Simulation summary

CsNi20Sn4Te8 (cesium nickel tin telluride) in Cmmm / r²SCAN+rVV10 / K_0: 25 GPa